Relaxed structures from a DFT study of W on Al's site in YAl3N4 (Cm)

They can include metastable forms and reference structures, such as a clean host or a free molecule. Learned potentials proposed many of the starting structures, and made any amorphous part.

A periodic cell (Al26N36WY9, charge -3), relaxed in DD-RSH-CAM with forces of up to 0.12 eV/Å left:
72
Lattice="0 -9.8123 0 9.1326 0 5.0285 -8.6343 -4.9061 5.0669" pbc="T T T"
Y -0.041 -9.815 0.062
N 0.152 -8.118 1.316
N 0.108 -4.907 1.279
N 0.154 -1.698 1.316
Al 1.844 -8.14 2.104
Al 1.802 -4.906 2.052
Al 1.844 -1.671 2.104
Al -3.7 -9.813 2.25
Al -1.422 -8.103 2.303
Al -1.422 -1.715 2.302
Al -1.359 -4.909 2.41
N -1.822 -9.815 2.852
N 4.675 -8.172 3.397
N -1.253 -6.54 3.408
N 4.694 -4.907 3.427
N -1.253 -3.278 3.405
N 4.674 -1.641 3.395
N 1.357 -8.06 3.939
N 1.2 -4.903 3.915
N 1.357 -1.749 3.94
N 7.178 -9.81 3.955
N -4.638 -6.519 3.953
N -4.639 -3.29 3.952
N -4.443 -9.811 4.163
Al 6.273 -8.141 4.438
Al 0.365 -6.556 4.426
Al 0.364 -3.254 4.427
Al 6.273 -1.669 4.436
Al -5.444 -11.389 4.469
Al -5.445 -8.233 4.471
Al -5.559 -4.905 4.476
Al 6.296 -4.905 4.451
W 0.845 -9.811 4.933
Y -2.274 -9.814 5.041
Y -2.726 -6.545 5.036
Y 3.132 -4.909 4.974
Y -2.726 -3.267 5.034
Y 3.298 -11.354 5.172
Y 3.299 -8.272 5.174
N -2.621 -11.468 6.377
N -2.622 -8.16 6.377
N 6.007 -7.979 6.358
N 3.31 -6.479 6.374
N -2.6 -4.906 6.383
N 3.31 -3.336 6.372
N 6.007 -1.834 6.356
N -5.848 -11.434 6.53
N -5.846 -8.192 6.53
N 0.057 -6.538 6.542
N -5.856 -4.906 6.513
N 6.007 -4.907 6.484
N 0.058 -3.273 6.543
N 3.749 -9.815 6.596
N -0.097 -9.811 6.773
Al 5.023 -6.495 7.082
Al 5.023 -3.317 7.08
Al -0.951 -11.47 7.181
Al -0.952 -8.153 7.181
Al -0.904 -4.905 7.156
Al 2 -9.814 7.339
Al -4.09 -11.439 7.479
Al -4.089 -8.19 7.478
Al 1.873 -6.557 7.499
Al -4.091 -4.907 7.51
Al 1.872 -3.258 7.496
N 2.081 -11.437 8.472
N 2.081 -8.189 8.475
N 1.938 -4.907 8.521
N -1.447 -11.448 9.012
N -1.45 -8.172 9.011
Y 0.537 -11.435 10.002
Y 0.534 -8.191 10.001

A periodic cell (Al26N36WY9, charge +1, net moment 2 μB), relaxed in DD-RSH-CAM with forces of up to 0.15 eV/Å left:
72
Lattice="0 -9.8123 0 9.1326 0 5.0285 -8.6343 -4.9061 5.0669" pbc="T T T"
N 0.155 -8.164 1.323
N 0.145 -4.906 1.337
N 0.157 -1.644 1.328
Al 1.865 -8.158 2.033
Al 1.868 -1.651 2.035
Al 1.849 -4.905 2.077
Al -1.318 -8.15 2.432
Al -1.344 -4.907 2.435
Al -1.318 -1.661 2.433
N -1.15 -9.809 3.412
N 4.72 -8.174 3.419
N -1.224 -6.532 3.438
N 4.711 -4.908 3.431
N -1.222 -3.279 3.437
N 4.723 -1.643 3.416
N -4.643 -9.81 3.946
N 1.279 -8.103 3.926
N 1.286 -1.705 3.937
N -4.63 -6.537 3.966
N 1.298 -4.904 3.955
N -4.63 -3.273 3.966
Al -5.511 -11.456 4.482
Al -5.513 -8.167 4.482
Al 6.324 -8.181 4.454
Al 0.374 -6.488 4.462
Al -5.52 -4.906 4.462
Al 6.317 -4.905 4.453
Al 0.375 -3.323 4.466
Al 6.326 -1.629 4.451
W 0.489 -9.813 4.632
Y -2.71 -9.816 5.011
Y 3.232 -8.165 5.018
Y 3.225 -4.909 5.046
Y 3.242 -1.65 5.022
Y -2.711 -6.539 5.052
Y -8.623 -4.906 5.062
Y -2.711 -3.277 5.051
N 3.352 -9.813 6.345
N -2.566 -11.431 6.373
N -2.565 -8.201 6.373
N 3.36 -6.551 6.375
N -2.561 -4.908 6.389
N 3.361 -3.267 6.377
N -5.808 -11.442 6.52
N -5.807 -8.18 6.521
N 6.03 -8.179 6.501
N 0.096 -6.545 6.515
N -5.817 -4.905 6.531
N 6.021 -4.905 6.491
N 0.096 -3.271 6.515
N 6.03 -1.631 6.501
N 0.114 -9.816 6.585
Al 5.062 -9.811 7.104
Al 5.06 -6.541 7.125
Al -0.867 -4.907 7.144
Al 5.061 -3.271 7.126
Al -0.902 -11.496 7.17
Al -0.901 -8.13 7.17
Al -4.033 -11.44 7.502
Al -4.033 -8.191 7.502
Al 1.893 -6.545 7.497
Al -4.03 -4.908 7.507
Al 1.893 -3.273 7.496
Al 1.985 -9.815 7.564
N 2.016 -11.456 8.492
N 2.015 -8.175 8.493
N 1.999 -4.909 8.479
N -1.428 -11.452 9.013
N -1.426 -8.171 9.015
N -1.419 -4.904 9.011
Y 0.507 -11.436 10.082
Y 0.508 -8.186 10.086

A periodic cell (Al26N36WY9, charge -3, net moment 2 μB), relaxed in DD-RSH-CAM:
72
Lattice="0 -9.8123 0 9.1326 0 5.0285 -8.6343 -4.9061 5.0669" pbc="T T T"
Y -0.029 -9.813 0.05
N 0.157 -8.124 1.307
N 0.119 -4.906 1.277
N 0.16 -1.687 1.313
Al 1.855 -8.147 2.096
Al 1.81 -4.905 2.061
Al 1.852 -1.661 2.107
Al -3.708 -9.809 2.233
Al -1.405 -8.112 2.316
Al -1.407 -1.703 2.315
Al -1.341 -4.907 2.419
N -1.821 -9.814 2.878
N 4.672 -8.178 3.42
N -1.236 -6.538 3.4
N -1.234 -3.274 3.405
N 4.67 -1.631 3.419
N 4.68 -4.909 3.452
N 1.405 -8.059 3.898
N 1.207 -4.902 3.921
N 1.391 -1.736 3.92
N 7.178 -9.811 3.97
N 7.18 -6.552 3.96
N -4.602 -6.522 3.972
N -4.606 -3.288 3.968
N 7.181 -3.26 3.955
N -4.477 -9.81 4.147
Al 0.385 -6.601 4.417
Al 0.39 -3.227 4.413
Al -5.43 -11.407 4.51
Al -5.431 -8.214 4.514
Al 6.272 -8.149 4.457
Al -5.52 -4.906 4.499
Al 6.296 -4.905 4.457
Al 6.273 -1.665 4.451
Y -2.368 -9.808 5.033
Y -2.682 -6.558 5.049
Y 3.124 -4.912 4.996
Y -2.689 -3.266 5.046
W 0.676 -9.799 5.096
Y 3.267 -11.373 5.158
Y 3.26 -8.26 5.156
N -2.627 -11.461 6.398
N -2.636 -8.172 6.408
N 6.008 -7.998 6.377
N 3.32 -6.499 6.383
N -2.58 -4.91 6.391
N 3.319 -3.324 6.378
N 6.009 -1.818 6.373
N -5.833 -11.432 6.526
N -5.833 -8.191 6.533
N -5.83 -4.905 6.513
N 6.013 -4.907 6.494
N 3.722 -9.816 6.571
N 0.079 -6.52 6.588
N 0.075 -3.28 6.578
N -0.039 -9.825 6.923
Al 5.036 -6.505 7.095
Al 5.036 -3.312 7.091
Al -0.95 -11.492 7.187
Al -0.941 -8.142 7.169
Al -0.886 -4.905 7.174
Al -4.093 -11.441 7.502
Al 2.08 -9.811 7.461
Al -4.096 -8.185 7.506
Al 1.885 -6.546 7.522
Al -4.07 -4.906 7.51
Al 1.889 -3.267 7.521
N 2.108 -11.449 8.504
N 2.107 -8.175 8.51
N 1.982 -4.906 8.538
Y 0.53 -11.435 10.007
Y 0.526 -8.186 10.011

A periodic cell (Al26N36WY9, charge -2, net moment 3 μB), relaxed in DD-RSH-CAM with forces of up to 0.18 eV/Å left:
72
Lattice="0 -9.8123 0 9.1326 0 5.0285 -8.6343 -4.9061 5.0669" pbc="T T T"
Y -0.034 -9.811 0.084
N 0.16 -8.12 1.346
N 0.127 -4.904 1.297
N 0.162 -1.687 1.348
Al 1.871 -8.133 2.09
Al 1.821 -4.904 2.071
Al 1.87 -1.674 2.095
Al -3.745 -9.811 2.223
Al -1.43 -8.103 2.316
Al -1.43 -1.711 2.316
Al -1.343 -4.907 2.43
N -1.841 -9.813 2.844
N 4.689 -8.173 3.41
N -1.241 -6.539 3.418
N -1.241 -3.273 3.419
N 4.687 -1.642 3.411
N 4.709 -4.908 3.452
N 1.377 -8.053 3.939
N 1.214 -4.902 3.93
N 1.375 -1.75 3.948
N 7.194 -9.811 3.967
N -4.612 -6.521 3.976
N -4.612 -3.29 3.975
N -4.487 -9.81 4.136
Al 6.298 -8.139 4.437
Al 6.297 -1.671 4.436
Al -5.434 -11.414 4.506
Al -5.436 -8.209 4.508
Al 0.374 -6.548 4.452
Al -5.526 -4.906 4.505
Al 6.317 -4.904 4.467
Al 0.376 -3.26 4.454
W 0.768 -9.803 4.787
Y -2.375 -9.811 5.001
Y 3.142 -4.908 4.993
Y -2.693 -13.071 5.062
Y -2.692 -6.558 5.062
Y 3.316 -11.388 5.168
Y 3.316 -8.238 5.166
N -2.564 -11.436 6.399
N -2.566 -8.192 6.403
N 5.975 -8.001 6.36
N 3.318 -6.486 6.391
N -2.568 -4.908 6.397
N 3.318 -3.329 6.391
N 5.976 -1.812 6.359
N -5.814 -11.432 6.541
N -5.815 -8.188 6.543
N -5.832 -4.905 6.534
N 6.021 -4.906 6.499
N 3.643 -9.813 6.583
N 0.097 -6.531 6.558
N 0.097 -3.28 6.558
N 0.101 -9.814 6.825
Al 5.034 -6.491 7.101
Al 5.034 -3.321 7.101
Al -0.873 -11.45 7.177
Al -0.873 -8.176 7.175
Al -0.871 -4.906 7.172
Al -4.046 -11.428 7.498
Al 2.025 -9.815 7.52
Al -4.047 -8.2 7.5
Al 1.889 -6.533 7.532
Al -4.056 -4.908 7.514
Al 1.889 -3.285 7.532
N 2.094 -11.461 8.51
N 2.092 -8.17 8.512
N 1.968 -4.909 8.559
N -1.422 -11.446 9.018
N -1.423 -8.175 9.018
Y 0.538 -11.441 10.039
Y 0.536 -8.178 10.042

A periodic cell (Al26N36WY9, charge -2, net moment 1 μB), relaxed in DD-RSH-CAM with forces of up to 0.13 eV/Å left:
72
Lattice="0 -9.8123 0 9.1326 0 5.0285 -8.6343 -4.9061 5.0669" pbc="T T T"
Y -0.028 -9.812 0.076
N 0.163 -8.126 1.344
N 0.125 -4.907 1.303
N 0.165 -1.687 1.343
Al 1.86 -8.146 2.118
Al 1.824 -4.905 2.069
Al 1.859 -1.662 2.118
Al -3.718 -9.812 2.223
Al -1.423 -8.106 2.311
Al -1.422 -1.709 2.31
Al -1.347 -4.907 2.43
N -1.844 -9.813 2.842
N 4.692 -8.168 3.404
N -1.243 -6.543 3.42
N 4.71 -4.906 3.447
N -1.242 -3.272 3.418
N 4.691 -1.641 3.403
N 1.224 -4.903 3.929
N 7.197 -9.811 3.964
N 1.37 -8.074 3.96
N -4.617 -6.52 3.973
N -4.618 -3.289 3.972
N 1.367 -1.732 3.961
N -4.48 -9.811 4.15
Al 6.294 -8.14 4.437
Al 0.38 -6.553 4.429
Al 0.38 -3.257 4.43
Al 6.293 -1.669 4.437
Al -5.435 -11.412 4.513
Al -5.435 -8.211 4.514
Al -5.534 -4.905 4.501
Al 6.315 -4.904 4.465
Y -2.355 -9.811 4.995
W 0.787 -9.811 4.968
Y 3.151 -4.909 4.995
Y -2.706 -13.075 5.053
Y -2.706 -6.549 5.056
Y 3.311 -11.382 5.162
Y 3.311 -8.247 5.163
N -2.581 -11.438 6.388
N -2.582 -8.188 6.39
N 5.996 -7.988 6.355
N 3.32 -6.491 6.386
N -2.57 -4.905 6.393
N 3.32 -3.326 6.385
N 5.996 -1.825 6.354
N -5.827 -11.438 6.547
N -5.826 -8.185 6.546
N -5.834 -4.905 6.535
N 6.021 -4.906 6.496
N 3.698 -9.817 6.576
N 0.087 -6.539 6.556
N 0.087 -3.271 6.555
N 0.078 -9.811 6.801
Al 5.035 -6.496 7.097
Al 5.035 -3.317 7.096
Al -0.912 -11.486 7.183
Al -0.912 -8.136 7.184
Al -0.877 -4.905 7.169
Al -4.06 -11.429 7.493
Al 2.085 -9.813 7.488
Al -4.061 -8.195 7.494
Al 1.893 -6.543 7.526
Al -4.061 -4.905 7.511
Al 1.892 -3.271 7.525
N 2.096 -11.446 8.51
N 2.097 -8.18 8.511
N 1.964 -4.907 8.542
N -1.417 -11.443 9.014
N -1.418 -8.178 9.015
Y 0.544 -11.442 10.041
Y 0.543 -8.183 10.042

A periodic cell (Al26N36WY9, charge +1, net moment 2 μB), relaxed in HSE06:
72
Lattice="0 -9.8123 0 9.1326 0 5.0285 -8.6343 -4.9061 5.0669" pbc="T T T"
N 0.158 -8.164 1.322
N 0.144 -4.906 1.342
N 0.161 -1.644 1.327
Al 1.871 -8.157 2.031
Al 1.874 -1.653 2.035
Al 1.853 -4.906 2.079
Al -1.318 -8.148 2.43
Al -1.352 -4.906 2.435
Al -1.317 -1.66 2.433
N -1.129 -9.808 3.409
N 4.717 -8.172 3.415
N -1.233 -6.531 3.438
N 4.708 -4.908 3.43
N -1.23 -3.279 3.438
N 4.72 -1.643 3.413
N -4.635 -9.811 3.947
N 1.269 -8.099 3.92
N 1.275 -1.711 3.931
N -4.631 -6.538 3.966
N 1.296 -4.904 3.956
N -4.631 -3.273 3.966
Al -5.51 -11.455 4.483
Al -5.511 -8.169 4.484
Al 6.321 -8.183 4.457
Al 0.367 -6.485 4.465
Al -5.522 -4.906 4.464
Al 6.316 -4.906 4.457
Al 0.368 -3.326 4.468
Al 6.323 -1.629 4.455
W 0.512 -9.813 4.647
Y -2.693 -9.815 5.005
Y 3.226 -8.167 5.015
Y 3.224 -4.909 5.045
Y 3.236 -1.649 5.019
Y -2.716 -6.541 5.054
Y -8.625 -4.906 5.062
Y -2.716 -3.275 5.053
N -2.563 -11.426 6.373
N 3.356 -9.813 6.351
N -2.562 -8.204 6.374
N 3.36 -6.553 6.375
N -2.56 -4.908 6.391
N 3.361 -3.265 6.377
N -5.807 -11.44 6.515
N -5.806 -8.183 6.516
N 6.035 -8.18 6.501
N 0.097 -6.544 6.511
N -5.818 -4.906 6.526
N 6.019 -4.906 6.488
N 0.097 -3.272 6.511
N 6.035 -1.63 6.501
N 0.117 -9.816 6.595
Al 5.068 -9.811 7.104
Al 5.063 -6.542 7.125
Al -0.864 -4.907 7.146
Al 5.064 -3.27 7.126
Al -0.898 -11.498 7.173
Al -0.897 -8.13 7.173
Al -4.037 -11.438 7.5
Al -4.036 -8.191 7.5
Al 1.888 -6.544 7.493
Al -4.036 -4.907 7.505
Al 1.888 -3.272 7.493
Al 1.983 -9.814 7.564
N 2.013 -11.456 8.491
N 2.012 -8.172 8.493
N 1.994 -4.908 8.476
N -1.43 -11.453 9.016
N -1.428 -8.171 9.018
N -1.421 -4.905 9.012
Y 0.506 -11.435 10.082
Y 0.507 -8.186 10.087
